Calculated properties

Within LAK on r2SCAN geometries, an O atom (bonded to 2 In and 1 Zn; 3.49 Å from the defect) at an O vacancy holding one H (charge -1; as H on metal; the missing O was bonded to 2 Ga and 2 Zn; nearest metals Zn at 1.3 Å, Zn at 1.6 Å, Ga at 2.3 Å, In at 2.8 Å and Ga at 3.2 Å) in amorphous InGaZnO4 quenched at 3 K/ps (remark: such values missed their lab check; a learned potential made the glass; it may ionize in a larger cell; metals trap two of the electrons, and in HSE06 such forms are almost never as stable as charge +1) is found to have a nuclear quadrupole coupling constant C_Q of ¹⁷O of 5.87 MHz.